DFT results

crystal  symmetry  system  functional  lattice constant a [Å]  lattice constant c [Å]  mean distance from the doped site to its 6 nearest neighbours [Å]  change in volume per atom [%]
ordered Mg₀.₆Zn₀.₄O  R3̄m  Zn-site Al, 1/8 substitution  GGA-PBEsol  3.004  36.71  1.975  0.697